Task: estimate the PBE0-D3(BJ)//ωB97X-D3(BJ) result for the product complex that precedes separation into SiCl2(CH3)(CH2CH2CH3) and SiCl(OSiH3)3 in the vapor-phase SiCl3(CH2CH2CH3) + Si(CH3)(OSiH3)3 reaction (singlet; second reactant: a molecular model of a methyl; surface modeled: a low-k organosilicate) (remark: not checked against measurements).
Answer: 298 K enthalpy referenced to the isolated reactants -29.5 kJ mol⁻¹

Q: What does ωB97M-V//ωB97X-D3(BJ) give for an intermediate of the gas-phase ligand exchange MoF6 + Al(CH3)2Cl → MoClF5 + Al(CH3)2F (singlet, with both the old and the new bonds) (remark: not checked against measurements)?
A: The 298 K enthalpy referenced to the isolated reactants is -36.6 kJ mol⁻¹.

Q: What does r2SCAN-D4//ωB97X-D3(BJ) give for the reactant complex of the gas-phase ligand exchange HfCl4 + SiH(CH3)3 → HfHCl3 + SiCl(CH3)3 (singlet) (remark: not checked against measurements)?
A: The 298 K enthalpy referenced to the isolated reactants is -29.3 kJ mol⁻¹.

Q: What does PW6B95-D3(BJ)//ωB97X-D3(BJ) give for the reactant complex of the gas-phase oxygen transfer Co(CO)2(NO) + N2O → CoO(CO)2(NO) + N2 (singlet) (remark: not checked against measurements; spin-contaminated)?
A: The 298 K enthalpy referenced to the isolated reactants is -41.7 kJ mol⁻¹.

Q: What does ωB97M-V//ωB97X-D3(BJ) give for the exit-channel complex of the gas-phase WCl5 + CH3 → WCl4 + CH3Cl abstraction (triplet) (remark: not checked against measurements; strong spin-orbit coupling is left out)?
A: The 298 K enthalpy referenced to the isolated reactants is -152.7 kJ mol⁻¹.

Task: estimate the PBE0-D3(BJ)//ωB97X-D3(BJ) result for the product complex for the gas-phase ligand-exchange reaction WOCl4 + AlH(CH3)2 → WH(O)Cl3 + Al(CH3)2Cl (singlet) (remark: not checked against measurements).
Answer: 298 K enthalpy referenced to the isolated reactants -162.7 kJ mol⁻¹

Q: What does PW6B95-D3(BJ)//ωB97X-D3(BJ) give for the reactant complex of the gas-phase silylation Cu(iPr-amd) + Si2H6 → Cu(SiH3) + SiH3N(C(CH3)(NCH(CH3)2))(CH(CH3)2) (singlet; iPr-amd: N,N'-diisopropylacetamidinate) (remark: not checked against measurements)?
A: The 298 K enthalpy referenced to the isolated reactants is -100.7 kJ mol⁻¹.

Q: What does r2SCAN-D4//ωB97X-D3(BJ) give for the reactant complex of the gas-phase ligand exchange Ta((CH3)3CN)(N(CH3)2)3 + AlH3 → TaH((CH3)3CN)(N(CH3)2)2 + AlH2(N(CH3)2) (singlet) (remark: not checked against measurements)?
A: The 298 K enthalpy referenced to the isolated reactants is -177.8 kJ mol⁻¹.

Q: What does PBE0-D3(BJ)//ωB97X-D3(BJ) give for the reactant complex of the gas-phase ligand exchange Ir(MeCp)(chd) + AlH3 → IrH(chd) + AlH2(MeCp) (singlet; chd: 1,3-cyclohexadiene) (remark: not checked against measurements)?
A: The 298 K enthalpy referenced to the isolated reactants is -61.2 kJ mol⁻¹.

Task: estimate the PW6B95-D3(BJ)//ωB97X-D3(BJ) result for the reactant complex of the gas-phase insertion Si(CH3)3(N(CH3)2) + SiF2 → CH3N(CH3)Si(CH3)2SiF2CH3 (singlet) (remark: not checked against measurements).
Answer: 298 K enthalpy referenced to the isolated reactants -83.6 kJ mol⁻¹

Q: What does PW6B95-D3(BJ)//ωB97X-D3(BJ) give for the exit-channel complex of the gas-phase MoO2Br2 + CH3 → MoO2Br + CH3Br abstraction (doublet) (remark: not checked against measurements)?
A: The 298 K enthalpy referenced to the isolated reactants is -17.3 kJ mol⁻¹.

Task: estimate the PBE0-D3(BJ)//ωB97X-D3(BJ) result for the W(CO)5···NH3 precursor complex on the gas-phase oxidative-addition pathway to WH(NH2)(CO)5 (singlet) (remark: not checked against measurements).
Answer: 298 K enthalpy referenced to the isolated reactants -136.9 kJ mol⁻¹

Q: What does PBE0-D3(BJ)//ωB97X-D3(BJ) give for the gas-phase pre-insertion complex of Al(CH3)2Cl and SiF2 leading to Al(SiF2CH3)(CH3)Cl (singlet) (remark: not checked against measurements)?
A: The 298 K enthalpy referenced to the isolated reactants is -82.1 kJ mol⁻¹.

Task: estimate the PW6B95-D3(BJ)//ωB97X-D3(BJ) result for the product complex of the gas-phase reaction CoCp2 + Si(OH)(NH2)3 → Co(OSi(NH2)3)Cp + CpH (doublet; second reactant: a molecular model of a silanol on nitride; surface modeled: silicon nitride) (remark: not checked against measurements).
Answer: 298 K enthalpy referenced to the isolated reactants 36.3 kJ mol⁻¹

Task: estimate the r2SCAN-D4//ωB97X-D3(BJ) result for the association complex formed by Rh(CH2CHCH2)(CO)2 and Si2H6 in the gas phase before they exchange ligands to yield RhH(CO)2 and CH2CHCH2SiH2SiH3 (singlet) (remark: not checked against measurements).
Answer: 298 K enthalpy referenced to the isolated reactants -50.1 kJ mol⁻¹

Task: estimate the ωB97M-V//ωB97X-D3(BJ) result for the exit-channel complex of the gas-phase RhCl(PF3)2 + SiH3 → Rh(PF3)2 + SiH3Cl abstraction (doublet) (remark: not checked against measurements).
Answer: 298 K enthalpy referenced to the isolated reactants -188.7 kJ mol⁻¹

Task: estimate the r2SCAN-D4//ωB97X-D3(BJ) result for the reactant complex of the gas-phase reaction Ru(cyclo[CHCHCHCHN])(EtCp) + Si(OH)(OSiH3)3 → Ru(EtCp)(OH) + Si(OSiH3)3(cyclo[NCHCHCHCH]) (singlet; second reactant: a molecular model of a lone silanol; surface modeled: silica) (remark: not checked against measurements).
Answer: 298 K enthalpy referenced to the isolated reactants -60.1 kJ mol⁻¹

Task: estimate the r2SCAN-D4//ωB97X-D3(BJ) result for the reactant complex of the gas-phase abstraction Rh(C2H4)2(acac) + H → Rh(CH3C(O)CHC(CH2)O)(C2H4)2 + H2 (doublet; acac: acetylacetonate) (remark: not checked against measurements).
Answer: 298 K enthalpy referenced to the isolated reactants -122.4 kJ mol⁻¹

Task: estimate the PBE0-D3(BJ)//ωB97X-D3(BJ) result for the reactant complex of the gas-phase reaction Hf(CH3O)3Cp + Si(NH2)4 → Hf(NHSi(NH2)3)(CH3O)3 + CpH (singlet; second reactant: a molecular model of an amino group; surface modeled: silicon nitride) (remark: not checked against measurements).
Answer: 298 K enthalpy referenced to the isolated reactants -44.2 kJ mol⁻¹

Task: estimate the ωB97M-V//ωB97X-D3(BJ) result for the reactant complex of the gas-phase reaction Al(CH3CH(CH3)O)(CH3)2 + cyclo[NHSiH2NHSiH2] → Al(NHSiH2NHSiH2CH3)(CH3CH(CH3)O)(CH3) (singlet; second reactant: a molecular model of a silazane ring of two Si; surface modeled: silicon nitride) (remark: not checked against measurements; a structure keeps a stray imaginary mode).
Answer: 298 K enthalpy referenced to the isolated reactants -93.3 kJ mol⁻¹

Task: estimate the PW6B95-D3(BJ)//ωB97X-D3(BJ) result for the precursor complex for gas-phase formation of W(NH2O)(OH)Cl2 by addition of WO2Cl2 and NH3 (singlet) (remark: not checked against measurements; strong spin-orbit coupling is left out).
Answer: 298 K enthalpy referenced to the isolated reactants -77.1 kJ mol⁻¹

Task: estimate the r2SCAN-D4//ωB97X-D3(BJ) result for the reactant complex of the gas-phase reaction HfCpCl3 + Si(O)(OSiH3)2 → Hf(OSiCl(OSiH3)2)CpCl2 (singlet; second reactant: a molecular model of a silanone, which is an Si=O; surface modeled: silica) (remark: not checked against measurements).
Answer: 298 K enthalpy referenced to the isolated reactants -89.9 kJ mol⁻¹

Task: estimate the ωB97M-V//ωB97X-D3(BJ) result for the reactant complex of the gas-phase oxygen transfer Co(CO)3 + N2O → CoO(CO)3 + N2 (doublet) (remark: not checked against measurements; spin-contaminated).
Answer: 298 K enthalpy referenced to the isolated reactants -17.4 kJ mol⁻¹

Task: estimate the r2SCAN-D4//ωB97X-D3(BJ) result for an intermediate formed en route to W(BCl2O)Cl5 in the gas-phase addition reaction between WOCl4 and BCl3 (singlet, with both the old and the new bonds) (remark: not checked against measurements).
Answer: 298 K enthalpy referenced to the isolated reactants -1.4 kJ mol⁻¹

Task: estimate the r2SCAN-D4//ωB97X-D3(BJ) result for the reactant complex of the gas-phase abstraction Ru(C2H5)Cp(CO)2 + CH3 → Ru(C2H4)Cp(CO)2 + CH4 (doublet) (remark: not checked against measurements).
Answer: 298 K enthalpy referenced to the isolated reactants -2.2 kJ mol⁻¹

Q: What does PBE0-D3(BJ)//ωB97X-D3(BJ) give for the PtCl2(CO)···HCl precursor complex on the gas-phase oxidative-addition pathway to PtHCl3(CO) (singlet) (remark: not checked against measurements)?
A: The 298 K enthalpy referenced to the isolated reactants is -84.3 kJ mol⁻¹.

Q: What does PW6B95-D3(BJ)//ωB97X-D3(BJ) give for the reactant complex of the gas-phase protolysis RhCl3 + HCOOH → Rh(HCOO)Cl2 + HCl (singlet) (remark: not checked against measurements; a ground state's spin is unsure)?
A: The 298 K enthalpy referenced to the isolated reactants is -104.2 kJ mol⁻¹.

Q: What does ωB97M-V//ωB97X-D3(BJ) give for the reactant complex of the gas-phase ligand exchange Cu(Me-amd) + Si2H6 → CuH + CH3NC(CH3)N(CH3)SiH2SiH3 (singlet; Me-amd: N,N'-dimethylacetamidinate) (remark: not checked against measurements)?
A: The 298 K enthalpy referenced to the isolated reactants is -100.0 kJ mol⁻¹.

Q: What does r2SCAN-D4//ωB97X-D3(BJ) give for the product complex of the gas-phase oxygen transfer CrO2Cl2 + CO → CrOCl2 + CO2 (singlet) (remark: not checked against measurements; spin-contaminated)?
A: The 298 K enthalpy referenced to the isolated reactants is -120.6 kJ mol⁻¹.

Task: estimate the PW6B95-D3(BJ)//ωB97X-D3(BJ) result for the RuCl2(CO)2···NH3 precursor complex on the gas-phase oxidative-addition pathway to RuH(NH2)Cl2(CO)2 (singlet) (remark: not checked against measurements).
Answer: 298 K enthalpy referenced to the isolated reactants -146.8 kJ mol⁻¹

Q: What does ωB97M-V//ωB97X-D3(BJ) give for the complex formed by MoOCl4 and Si(OH)(OSiH3)3 before they react in the gas phase to yield Mo(OSi(OSiH3)3)(OH)Cl4 (singlet; second reactant: a molecular model of a lone silanol; surface modeled: silica) (remark: not checked against measurements)?
A: The 298 K enthalpy referenced to the isolated reactants is -71.0 kJ mol⁻¹.

Task: estimate the PW6B95-D3(BJ)//ωB97X-D3(BJ) result for the reactant complex of the gas-phase abstraction Al(CH3)2Cl + SiH3 → Al(CH3)2 + SiH3Cl (doublet) (remark: not checked against measurements).
Answer: 298 K enthalpy referenced to the isolated reactants -36.3 kJ mol⁻¹